First-principles data

| Crystal | Symmetry | System | Theory | E_vac − E_F [eV] |
|---|---|---|---|---|
| SrIr2As2 | P4/nmm | (101) facet | r2SCAN | 2.64 |
| Y2InTe4 | R-3m | (0001) facet | r2SCAN+rVV10 | 6.00 |
| CaIrSi3 | I4mm | (100) facet | r2SCAN | 4.09 |
| TiOsIrAl | F-43m | (110) facet | r2SCAN | 4.70 |
| WPtP | Pnma | (112) surface | PBEsol | 5.03 |
| AlHf6N4 | P63/mmc | (10-17) facet | r2SCAN | 3.88 |
| CsBaLaTe7 | Cmcm | (010) surface | r2SCAN+rVV10 | 5.31 |
| MnNiAs | Pnma | (210) surface | r2SCAN | 4.44 |
| RuPt5 | P4/mmm | (103) surface | r2SCAN | 5.57 |
| MgTa3N4 | P-3m1 | (01-14) facet | r2SCAN | 3.14 |
| MgPt2Be2 | P4/mbm | (310) surface | r2SCAN | 4.39 |
| C15 TaCr2 | - | (210) facet, without spin polarization | LDA | 4.42 |
| YTa2O6 | Pmc21 | (210) facet | r2SCAN | 2.71 |
| YWC2 | Pnma | (103) surface | r2SCAN | 3.36 |
| MoOsB4 | Pmma | (011) facet | r2SCAN | 4.65 |
| Ta2W2B | Cmcm | (010) facet | r2SCAN | 5.15 |
| Ca2Mo2C3 | C2/m | (20-1) facet | PBEsol | 2.05 |
| Ti4SiN3 | P63/mmc | (10-12) facet | r2SCAN | 3.37 |
| YSc2Zr2N5 | C2/m | (31-2) facet | r2SCAN | 1.85 |
| BaPt3Zn2 | Cmmm | (010) facet | r2SCAN+rVV10 | 2.65 |
| CoO2 | P42/mnm | (110) surface | r2SCAN | 7.18 |
| ε-Ti2N | P42/mnm | (111) facet | r2SCAN | 4.17 |
| Li2NiIr2Zn | Amm2 | (100) facet, without spin polarization | r2SCAN | 2.77 |
| KAu5 | P6/mmm | (21-31) surface | r2SCAN | 4.15 |